{"compound": "baddeleyite-type HfO2", "system": "(Si_Hf–Y_Hf) defect complex, defect charge -1, C1 point symmetry", "method": "DFT-r2SCAN", "remark": "the structure may be metastable in r2SCAN", "⟨d(Si–O)⟩ over 3 O neighbors of the defect Si [Å]": 1.645, "total spin magnetic moment [μB]": 0}